DFT results

At the MS1 level, hexagonal MoP shows a D(E) averaged from about 0.2 eV below to about 0.2 eV above E_F of 0.370 states/eV per atom and an average band velocity magnitude at E_F of 6.461 10⁵ m/s.
According to mBEEF, La2CuC in Immm, No. 71 has a D(E) averaged from about 0.2 eV below to about 0.2 eV above E_F of 0.706 states/eV per atom and an average band velocity magnitude at E_F of 3.321 10⁵ m/s.
According to DFT (r2SCAN), SrNi2Zn3 in P6/mmm, No. 191 has a D(E) averaged from about 0.2 eV below to about 0.2 eV above E_F of 0.509 states/eV per atom, a direction-averaged Drude plasma frequency of 5.570 eV, an unscreened plasma energy in the basal plane of 4.576 eV, a free-carrier plasma energy in the c direction of 7.154 eV, a ρ × λ (directional average) of 10.24 10⁻¹⁶ Ω m² and a basal-plane resistivity scaling figure of merit (ρ_0λ) of 13.54 10⁻¹⁶ Ω m².
According to DFT (LDA), Zn2SeTe in R-3m, No. 166 has a D(E) averaged from about 0.2 eV below to about 0.2 eV above E_F of 0.363 states/eV per atom.